Simulation summary

crystal & symmetry & case & experimental value & theory & remark & result \\
\hline
Cu$_4$Ge$_2$Se$_3$S$_3$ & Pmm2, No. 25 & Pmm2 ordering, 50% unlike pairs & - & PBEsol & - & reflectivity at 589 nm 25.12 %; refractive index at 589 nm 2.414; absorption index k at 589 nm 1.113; refractive index at 193 nm 2.018; absorption index k at 193 nm 1.683 \\
SbTeSe$_3$ & P2$_1$/m, No. 11 & at p = 4.5 GPa & - & OFR2 & - & reflectivity at 589 nm 57.91 %; refractive index at 589 nm 4.579; absorption index k at 589 nm 3.520; refractive index at 193 nm 1.058; absorption index k at 193 nm 1.567 \\
cubic TiS2 & Fd-3m & - & TiS2 (P-3m1): refractive index 3.79 (at 589 nm, only one index listed) & rSCAN & - & reflectivity at 589 nm 43.84 %; refractive index at 589 nm 2.447; absorption index k at 589 nm 2.355; refractive index at 193 nm 0.977; absorption index k at 193 nm 1.794 \\
Nb$_5$W$_4$Co & P4/mmm, No. 123 & - & - & LDA & - & reflectivity at 589 nm 61.50 %; refractive index at 589 nm 3.054; absorption index k at 589 nm 3.911; refractive index at 193 nm 0.984; absorption index k at 193 nm 3.024 \\
ordered Cu$_3$Si$_{0.5}$Ge$_{0.5}$ & Pmm2, No. 25 & uniaxial strain ε = -3% along [100] & - & r2SCAN & - & reflectivity at 589 nm 43.75 %; refractive index at 589 nm 2.732; absorption index k at 589 nm 2.345; refractive index at 193 nm 1.512; absorption index k at 193 nm 2.005 \\
V7Ru & I4/mmm & - & - & rSCAN & - & reflectivity at 589 nm 61.98 %; refractive index at 589 nm 3.631; absorption index k at 589 nm 4.093; refractive index at 193 nm 0.727; absorption index k at 193 nm 2.410 \\
SrLaBiZrO$_6$ & R3, No. 146 & - & - & HSE06+BSE & - & reflectivity at 589 nm 14.89 %; refractive index at 589 nm 2.257 \\
BaRhIrSn$_2$ & P4/nmm, No. 129 & - & - & SCAN & - & reflectivity at 589 nm 55.82 %; refractive index at 589 nm 2.429; absorption index k at 589 nm 3.199; refractive index at 193 nm 1.883; absorption index k at 193 nm 1.610 \\
CuMoO$_4$ & P4/nbm, No. 125 & - & - & MS-PBEl & - & reflectivity at 589 nm 22.74 %; refractive index at 589 nm 2.722; absorption index k at 589 nm 0.489; refractive index at 193 nm 2.100; absorption index k at 193 nm 1.416 \\
FeBi$_2$O$_6$ & Pnnm, No. 58 & - & - & r2SCAN & - & reflectivity at 589 nm 23.28 %; refractive index at 589 nm 2.328; absorption index k at 589 nm 1.031; refractive index at 193 nm 1.803; absorption index k at 193 nm 1.197 \\
SrInSn$_4$ & Immm, No. 71 & - & - & r2SCAN & - & reflectivity at 589 nm 71.11 %; refractive index at 589 nm 2.443; absorption index k at 589 nm 4.688; refractive index at 193 nm 0.570; absorption index k at 193 nm 2.043 \\
NbCo$_2$Ag & Fm$\bar{3}$m, No. 225 & - & - & r2SCAN & - & reflectivity at 589 nm 56.12 %; refractive index at 589 nm 3.599; refractive index at 193 nm 1.044 \\
Sc$_4$AlInSi$_4$ & P4/m, No. 83 & shear strain of +6.75% between the [110] and [001] directions & - & r²SCAN+rVV10 & - & reflectivity at 589 nm 51.74 %; refractive index at 589 nm 3.785; absorption index k at 589 nm 2.911; refractive index at 193 nm 1.559; absorption index k at 193 nm 2.378 \\
alpha-TiPt & - & - & - & r2SCAN & - & reflectivity at 589 nm 48.08 %; absorption index k at 589 nm 2.652; refractive index at 193 nm 1.591; absorption index k at 193 nm 2.338 \\
cotunnite HfO$_2$ & Pnma, No. 62 & - & HfO2 (phase not stated): refractive index 1.95 (infrared) & G0W0+BSE & - & reflectivity at 589 nm 16.00 %; refractive index at 589 nm 2.333 \\
Ag$_6$ZnGa & P$\bar{6}$m2, No. 187 & at p = 9 GPa & - & PBEsol & - & reflectivity at 589 nm 82.23 %; refractive index at 589 nm 0.891; absorption index k at 589 nm 4.060; absorption index k at 193 nm 1.553 \\
Mo$_2$RuCo$_3$ & R$\bar{3}$m, No. 166 & - & - & r2SCAN & doubtful: the cells may be in different spin or electronic states, so their differences needn't come from the stated change & reflectivity at 589 nm 65.23 %; refractive index at 589 nm 3.530; absorption index k at 589 nm 4.482 \\
V4Fe5Ge & P4/mmm & - & - & PBEsol & doubtful & reflectivity at 589 nm 62.51 % \\
GeSe & Pmma, No. 51 & - & GeSe (Pnma): refractive index 4.25 (at 589 nm) & rev-vdW-DF2 & - & reflectivity at 589 nm 26.15 %; refractive index at 589 nm 3.013; absorption index k at 589 nm 0.463; refractive index at 193 nm 1.186; absorption index k at 193 nm 2.067 \\
NbRu$_8$ & I4/mmm, No. 139 & - & - & r2SCAN & - & reflectivity at 589 nm 67.38 %; refractive index at 589 nm 3.610; absorption index k at 589 nm 4.797; refractive index at 193 nm 0.776; absorption index k at 193 nm 2.564 \\
Ni$_2$MoS$_2$Se$_4$ & P3m1, No. 156 & - & - & r²SCAN+rVV10 & - & reflectivity at 589 nm 37.32 %; refractive index at 589 nm 3.002; absorption index k at 589 nm 1.772; refractive index at 193 nm 1.629; absorption index k at 193 nm 1.877 \\
NaS$_2$TaO$_7$ & Cmcm, No. 63 & - & - & rev-vdW-DF2 & - & reflectivity at 589 nm 12.83 %; refractive index at 589 nm 2.116; absorption index k at 589 nm 0.000; refractive index at 193 nm 1.824; absorption index k at 193 nm 0.911 \\
AgCu2F4 & P-42m & at 1 GPa & - & PBEsol & - & reflectivity at 589 nm 4.007 %; refractive index at 589 nm 1.424; absorption index k at 589 nm 0.241; refractive index at 193 nm 1.669; absorption index k at 193 nm 0.362 \\
NbRh$_2$Zn & I4/mmm, No. 139 & shear strain of +3.6% between the [001] and [110] directions & - & PBEsol & - & reflectivity at 589 nm 56.86 %; refractive index at 589 nm 4.792; absorption index k at 589 nm 3.300; refractive index at 193 nm 1.012; absorption index k at 193 nm 2.383 \\
Fe$_6$GaGe & P$\bar{6}$m2, No. 187 & biaxially strained by -3% in the (0001) plane & - & r2SCAN & - & reflectivity at 589 nm 59.15 %; refractive index at 589 nm 3.163; refractive index at 193 nm 1.921 \\
HfCrIr2 & P2/m & - & - & r2SCAN & - & reflectivity at 589 nm 59.10 %; refractive index at 589 nm 4.839; absorption index k at 589 nm 3.638; refractive index at 193 nm 1.685; absorption index k at 193 nm 2.437 \\
L12 Pt$_3$Sn & Pm$\bar{3}$m, No. 221 & - & - & MVS & - & reflectivity at 589 nm 61.98 %; refractive index at 589 nm 4.348; absorption index k at 589 nm 4.140; refractive index at 193 nm 1.721; absorption index k at 193 nm 1.858 \\
SnMo$_3$S$_2$Se$_6$ & P3m1, No. 156 & - & - & r²SCAN+rVV10 & - & reflectivity at 589 nm 40.39 %; refractive index at 589 nm 4.256; absorption index k at 589 nm 0.965; refractive index at 193 nm 1.588; absorption index k at 193 nm 2.290 \\
Ca$_2$IrO$_4$ & I4/mmm, No. 139 & - & - & LAK & - & reflectivity at 589 nm 10.85 %; refractive index at 589 nm 1.953; absorption index k at 589 nm 0.206; refractive index at 193 nm 2.763; absorption index k at 193 nm 1.071 \\
Ti$_5$Co$_4$Al & P4/mmm, No. 123 & - & - & PBEsol & - & reflectivity at 589 nm 53.76 %; refractive index at 589 nm 3.969; absorption index k at 589 nm 3.105; refractive index at 193 nm 0.992; absorption index k at 193 nm 2.401; lowest zone-centre optic mode frequency (negative when imaginary) 64.83 cm^-1 \\
TaVSi$_6$C$_8$ & Pm, No. 6 & uniaxial strain ε = +1.5% along [100] & - & PBEsol & - & reflectivity at 589 nm 31.56 %; refractive index at 589 nm 3.354; absorption index k at 589 nm 0.803; refractive index at 193 nm 3.065; absorption index k at 193 nm 1.879 \\
TiNi$_4$Al$_5$ & P4/mmm, No. 123 & - & - & r2SCAN & - & reflectivity at 589 nm 50.68 %; refractive index at 589 nm 2.363; absorption index k at 589 nm 2.803; refractive index at 193 nm 1.750; absorption index k at 193 nm 2.346 \\